r2SCAN+rVV10 with HSE06 band edges gives Fm-3m Ag(110) on Fm-3m SrF2(110), fit 4 (remark: this method failed a lab check: a barrier's change between two metals on one substrate) an electron barrier of 3.46 eV and a hole barrier of 5.61 eV.
DFT (r2SCAN) predicts that Mg on GaSb(110) has an interface energy of 0.0580 J/m².
r2SCAN+rVV10 predicts that Pa-3 CoS2(100) on I-42m Cu2CdSnS4(001) has a shortest distance across of 2.33 Å and an interface dipole of -0.0750 eV.
r2SCAN+rVV10 with HSE06 band edges predicts that monolayer MoSe2 stacked on monolayer In2Se3-tet has an electron barrier from the lower sheet into the upper of 0.167 eV.
r2SCAN+rVV10 gives Ba2ZnN2 (110) on AlSb (110) a work of separation of 0.973 J/m², a shortest distance across of 1.86 Å and an interface dipole of -2.32 eV.
r2SCAN+rVV10 gives Sb (0001) on SrSn2As2 (0001) a work of separation of 0.601 J/m², a shortest distance across of 3.34 Å and a contact potential of 0.284 eV.
r2SCAN+rVV10 predicts that FeSi2 (010) on CdAs2 (100) has a work of separation of 1.59 J/m², a shortest distance across of 2.27 Å and an interface dipole of 0.421 eV.
HSE06 + spin-orbit coupling gives In0.0625Ga0.9375Sb/In0.25Al0.4375Ga0.3125Sb on GaSb(001) an electron barrier from the first layer into the second of 0.416 eV, a hole barrier from the first layer into the second of 0.131 eV, a calculated first layer's gap of 0.499 eV and a calculated second layer's gap of 1.05 eV.
r2SCAN+rVV10 gives Y2C (0001) on KTbS2 (0001), lattice match 2 a shortest distance across of 4.31 Å and an interface dipole of 2.02 eV.
r2SCAN+rVV10 with HSE06 band edges predicts that Pmc21 AlInN2(010) [wurtzite (10-10)] on P3121 Se(10-10) has a valence offset (film less substrate) of -0.889 eV and a conduction offset (film less substrate) of 0.0514 eV.
r2SCAN+rVV10 with HSE06 band edges gives cubic BN (110) deposited on SrAl4O7 (001) a valence offset (film less substrate) of 2.08 eV and a conduction offset (film less substrate) of 2.28 eV.
r2SCAN+rVV10 with HSE06 band edges gives monolayer PtSeTe stacked on monolayer HfNCl an electron barrier from the lower sheet into the upper of 0.435 eV.
r2SCAN+rVV10 gives Co2MnSi (110) on PbTi3O7 (100), lattice match 2 (remark: this method failed a lab check: work of separation) a work of separation of 0.909 J/m².
r2SCAN+rVV10 with HSE06 band edges gives P63/mmc Sr(0001) on Cmce BaSiN2(010) (remark: this method failed a lab check: a barrier's change between two metals on one substrate) an electron barrier of 1.67 eV and a hole barrier of 2.46 eV.
r2SCAN+rVV10 predicts that CaCd2Sb2 (0001) on Li2O (111) has a work of separation of 0.469 J/m², a shortest distance across of 2.35 Å and an interface dipole of 1.61 eV.
r2SCAN+rVV10 predicts that PtTe (0001) on SrCl2 (110) has a shortest distance across of 3.45 Å and an interface dipole of 0.152 eV.
r2SCAN+rVV10 gives Ga2AsP (100) [zincblende (110)] on SrBr2 (001) a work of separation of 0.388 J/m², a shortest distance across of 2.46 Å and an interface dipole of 0.0286 eV.
r2SCAN+rVV10 predicts that a Tl (0001) coating on rock salt-type ZrC (001) has a work of separation of 1.17 J/m², a work of adhesion (at most twice the metal's surface energy) of 0.938 J/m², a contact angle of 0 degrees and a spacing of 2.66 Å.
r2SCAN+rVV10 with HSE06 band edges predicts that TlSbTe2 (0001) deposited on MoSe2 (0001) has a valence offset (film less substrate) of 1.17 eV and a conduction offset (film less substrate) of -0.119 eV.
r2SCAN+rVV10 with HSE06 band edges gives cubic ZnS (111)B deposited on hexagonal Si3N4 (0001), lattice match 2 a valence offset (film less substrate) of 0.468 eV and a conduction offset (film less substrate) of -1.92 eV.
When the interface of Ge with GaAs is measured, the valence band offset is 0.56 eV (Ge's edge is the higher). HSE06 + spin-orbit coupling gives the interface of Ge with GaAs, pseudomorphic on GaAs(110) a hole barrier from the first layer into the second of 0.583 eV, a calculated first layer's gap of 0.711 eV and a calculated second layer's gap of 1.30 eV.
derived from HSE06 and from an estimate of the branch point (r2SCAN) predicts that CdZnGe2P4 in I-4 has a shifted height of the branch point above the conduction-band bottom of -1.363 eV.
hybrid DFT (HSE06) predicts that Cd2ZnS3 in Imm2, orthorhombic has a calculated band gap of 2.37 eV.
r2SCAN+rVV10 gives LaSeF (0001) on InP (111)B, lattice match 2 a work of separation of 0.889 J/m², a shortest distance across of 2.27 Å and an interface dipole of -1.35 eV.